Calculated properties

[HSE06-D3(BJ)//r2SCAN+rVV10] fluorinated α-Al2O3(0001) with surface densities of 5.1 nm⁻² terminal F and 5.1 nm⁻² bridging F, etch step *AlF2 + *O + HF(g) + HF(g) → *AlF2-F + *O-H + HF(g) (HF splitting its H-F bond over AlF2 and O, with a second HF as the proton's relay), 1.37 nm² supercell (remark: not checked against measurements; a barrierless path may exist; a better way to the gas may need less; a higher saddle may lie on the way; other bonds change too; the molecule first splits at other atoms; the saddle covers only a later part of the step): maximum energy increase from any state to any later state along the reaction path, counting desorption = 1.12 eV
[RPBE on r2SCAN geometries] WSe2, recoiling Se atom, 2H polytype, bonded to 3 W, 150-atom cell at 0 K, at r2SCAN+rVV10's lattice, kicked about 3° off [0001], 47° from pointing at a bonded neighbour, on a line that passes 0.2 Å from the Se atom 3.3 Å ahead, one trajectory after a recoil of 42.8 eV (remark: not checked against measurements; run without spin, though a magnetic state lies lower): stored energy of the relaxed damage = 8.10 eV
[harmonic transition-state theory on RPBE//rev-vdW-DF2] reaction Mo(PhEt)* → Mo* + PhEt* on Mo(110), PhEt: ethylbenzene (remark: an adsorbate's ring lies on the surface, and has nearly left its metal): log10(k1/s⁻¹), forward step, T = 200 °C = 8.0, log10(k1/s⁻¹), forward step, T = 300 °C = 8.8, log10(k1/s⁻¹), forward step, T = 400 °C = 9.5
[ωB97M-V//ωB97X-D3(BJ)] gas-phase protolysis Cu(acac)2 + (CH3)3CNH2 → Cu((CH3)3CNH)(acac) + Hacac, Hacac: acetylacetone (enol), acac: acetylacetonate (remark: this method missed its lab check on transition metals' reaction enthalpies): ΔHr(T = 298 K) = 96.0 kJ/mol, molar Gibbs energy change on reaction at 100 °C and a pressure of 1 bar = 87.2 kJ/mol, molar Gibbs energy change on reaction at 200 °C and a pressure of 1 bar = 85.2 kJ/mol, molar Gibbs energy change on reaction at 300 °C and a pressure of 1 bar = 83.3 kJ/mol, molar Gibbs energy change on reaction at 400 °C and a pressure of 1 bar = 81.5 kJ/mol
[r²SCAN] AlSb:Sn (F-43m, N_Sn = 5.4×10²⁰ cm⁻³, 3.12% of Al sites), ordered doping with neutral centers, lattice parameters constrained to undoped r2SCAN+rVV10 values, excluding spin-orbit coupling (remark: not checked against measurements; its carriers are neither clearly free nor bound): L-valley energy relative to the conduction band minimum in the undoped host = 0.229 eV, energy of the zone-centre electron valley measured from the conduction-band edge, without doping = 0.626 eV
[r2SCAN+rVV10] Ru(0001)-(2×2)-O (hcp hollow, 1/4 ML), band of the C-H stretch of CH2 bonded to C and two Ru (the higher in wavenumber of 2 such; one mode per cell) at the reacting site after the step ZnEt2 → ZnEt* + Et*, 1.0 nm² supercell (remark: such values missed their lab check in r2SCAN+rVV10; the product may have lower forms): harmonic vibrational wavenumber ν̃ = 3030 1/cm, anharmonic wavenumber estimated from a Morse potential = 2896 1/cm, harmonic frequency of the deuterated isotopologue (D replacing H) = 2225 1/cm
[HSE] ZrHfO4 [Pc], Y_Zr-H_i complex, ordered phase of the alloy, minimum-energy defect configuration at each q (remark: not checked against measurements): lowest principal elastic dipole moment at charge 0 (positive sign: defect expands the lattice) = 6.5 eV, P2 (q = 0), elastic dipole tensor eigenvalue with P1 ≤ P2 ≤ P3 (positive for expansion) = 11.3 eV, highest principal component of the elastic dipole tensor, P_max (charge state 0, positive for expansion of the host) = 12.9 eV
[r²SCAN] SiO2 [P42/mnm], rutile-type structure, uniaxial tension along [110], other stresses relaxed: true axial stress σt under 1% tensile strain = 5.63 GPa, true axial stress σt under 2.5% tensile strain = 13.0 GPa